Compound	Symmetry	Case	Method	Remark	Result
corundum-type gallium sesquioxide	-	Ge at the Ga position (Ge_Ga), defect charge +1, conc. 1E20 cm-3, temp. 300 K, relaxation-time approx., w/o free-carrier scattering	PBEsol (partly with r2SCAN force constants) + T-matrix and Boltzmann transport	the same calculation in r2SCAN missed its lab check on dopants that give free carriers; the defect's scattering is probably a little low	phonon frequency at 50% thermal conductivity accumulation 2.5 THz; phonon mean free path ℓ at which the normalised accumulated κ is 50% 65 nm
cubic elemental silicon (Si)	Fd-3m, No. 227	under (110)[1-10] shear, all other stress components relaxed	DFT (PBEsol)	-	τ_true(γ = 1.4%) 0.66 GPa; τ_true(γ = 3.5%) 1.64 GPa; τ_true(γ = 7%) 3.20 GPa; τ_true(γ = 10.5%) 4.56 GPa; τ_true(γ = 14%) 5.66 GPa; τ_true(γ = 17.5%) 6.46 GPa